With r2SCAN, we obtain for Pb3CaCl4F4 (P4mm, #99) an n-type DOS effective mass of 0.53 m₀, a N_C (300 K) of 9.6e+18 cm⁻³, a ΔE to next CB of 0.70 eV, a m_h of 1.3 m₀, a density of states effective mass of holes of 4.3 m₀ and an effective DOS N_v (T = 300 K) of 2.2e+20 cm⁻³.

Calculations on RhCu3F9 (Cc, #9) with r2SCAN yield an n-type DOS effective mass of 18 m₀, a N_C (300 K) of 1.9e+21 cm⁻³, a splitting between the lowest CB and the next like-spin CB of 0.33 eV, a density of states effective mass of holes of 27 m₀, an effective DOS N_v (T = 300 K) of 3.5e+21 cm⁻³ and a splitting between the top valence band and the next same-spin band of 0.27 eV.

Calculations on Sr2BeSi2O7 (P-421m) with r2SCAN yield an n-type DOS effective mass of 0.46 m₀, a N_C (300 K) of 7.9e+18 cm⁻³, a ΔE to next CB of 1.33 eV, a m_h of 5.0 m₀, a density of states effective mass of holes of 12 m₀ and an effective DOS N_v (T = 300 K) of 1.1e+21 cm⁻³.

With r2SCAN+U, we obtain for CrMoO4 (C2/c) an n-type DOS effective mass of 3.0 m₀, a N_C (300 K) of 1.3e+20 cm⁻³, a splitting between the lowest CB and the next like-spin CB of 0.21 eV, an energy distance to the bottom of the conduction band of opposite spin of 0.38 eV, a m_h of 2.2 m₀ and a density of states effective mass of holes of 1.6 m₀.

Calculations on Ca3GeS4 (Pmm2, #25) with r2SCAN yield an n-type DOS effective mass of 1.0 m₀, a N_C (300 K) of 2.6e+19 cm⁻³, a ΔE to next CB of 1.26 eV, a m_h of 0.60 m₀, a density of states effective mass of holes of 1.4 m₀ and an effective DOS N_v (T = 300 K) of 4.2e+19 cm⁻³.

With r2SCAN+rVV10, we obtain for K3Br2Cl (P-3m1) an n-type DOS effective mass of 0.40 m₀, a N_C (300 K) of 6.4e+18 cm⁻³, a ΔE to next CB of 1.34 eV, a m_h of 3.7 m₀, a density of states effective mass of holes of 5.5 m₀ and an effective DOS N_v (T = 300 K) of 3.2e+20 cm⁻³.

Calculations on platinum dioxide (R-3m, #166) with r2SCAN+rVV10 yield an n-type DOS effective mass of 3.3 m₀, a N_C (300 K) of 1.5e+20 cm⁻³, a ΔE to next CB of 1.40 eV, a m_h of 3.2 m₀, a density of states effective mass of holes of 6.9 m₀ and an effective DOS N_v (T = 300 K) of 4.6e+20 cm⁻³.

Calculations on RbInCrBr6 (P312) with r2SCAN+U+rVV10 yield an n-type DOS effective mass of 12 m₀, a N_C (300 K) of 1.1e+21 cm⁻³, a splitting between the lowest CB and the next like-spin CB of 0.03 eV, a m_h of 15 m₀, a density of states effective mass of holes of 17 m₀ and an effective DOS N_v (T = 300 K) of 1.7e+21 cm⁻³.

With r2SCAN, we obtain for SrCmAtO6 (P-31c) an n-type DOS effective mass of 0.79 m₀, a N_C (300 K) of 1.8e+19 cm⁻³, a splitting between the lowest CB and the next like-spin CB of 0.24 eV, a m_h of 12 m₀, a density of states effective mass of holes of 14 m₀ and an effective DOS N_v (T = 300 K) of 1.4e+21 cm⁻³.

Calculations on TiKIO6 (P312, #149) with r2SCAN yield an n-type DOS effective mass of 1.3 m₀, a N_C (300 K) of 3.7e+19 cm⁻³, a ΔE to next CB of 1.48 eV, a m_h of 7.9 m₀, a density of states effective mass of holes of 15 m₀ and an effective DOS N_v (T = 300 K) of 1.4e+21 cm⁻³.

Calculations on Cd2PbCs3Cl9 (P-3m1, #164) with r2SCAN+rVV10 yield an n-type DOS effective mass of 0.33 m₀, a N_C (300 K) of 4.7e+18 cm⁻³, a ΔE to next CB of 1.70 eV, a m_h of 0.76 m₀, a density of states effective mass of holes of 1.2 m₀ and an effective DOS N_v (T = 300 K) of 3.2e+19 cm⁻³.

Calculations on FeGeMoO6 (P42nm, #102) with r2SCAN+U yield an n-type DOS effective mass of 8.7 m₀, a N_C (300 K) of 6.4e+20 cm⁻³, a splitting between the lowest CB and the next like-spin CB of 0.00 eV, a m_h of 5.7 m₀, a density of states effective mass of holes of 9.7 m₀ and an effective DOS N_v (T = 300 K) of 7.6e+20 cm⁻³.

Calculations on NpScBiO6 (P-31c, #163) with r2SCAN yield an n-type DOS effective mass of 1.3 m₀, a N_C (300 K) of 3.7e+19 cm⁻³, a splitting between the lowest CB and the next like-spin CB of 0.14 eV, an energy distance to the bottom of the conduction band of opposite spin of 0.14 eV, a m_h of 25 m₀ and a density of states effective mass of holes of 7.6 m₀.

With r2SCAN+rVV10, we obtain for Cr2N9H24I3 (P63/mmc, #194) an n-type DOS effective mass of 2.2 m₀, a N_C (300 K) of 7.9e+19 cm⁻³, a splitting between the lowest CB and the next like-spin CB of 0.00 eV, a m_h of 42 m₀, a density of states effective mass of holes of 14 m₀ and an effective DOS N_v (T = 300 K) of 1.3e+21 cm⁻³.

Calculations on Rb4Ce3ScS8 (R-3m) with r2SCAN+rVV10 yield an n-type DOS effective mass of 0.80 m₀, a N_C (300 K) of 1.8e+19 cm⁻³, a splitting between the lowest CB and the next like-spin CB of 0.10 eV, a density of states effective mass of holes of 24 m₀, an effective DOS N_v (T = 300 K) of 2.9e+21 cm⁻³ and a splitting between the top valence band and the next same-spin band of 0.02 eV.

With r2SCAN, we obtain for E-type europium disilicate (Pnma, #62) an n-type DOS effective mass of 15 m₀, a N_C (300 K) of 1.5e+21 cm⁻³, a splitting between the lowest CB and the next like-spin CB of 0.00 eV, an energy distance to the bottom of the conduction band of opposite spin of 3.85 eV, a m_h of 2.8 m₀ and a density of states effective mass of holes of 2.8 m₀.